First-principles data

We ran r2SCAN on TaY on amorphous Al2O3 (remark: a learned potential made the glass) and found that its work function of the parted electrode is 2.926 eV and its unrelaxed work of separation is 3.197 J/m².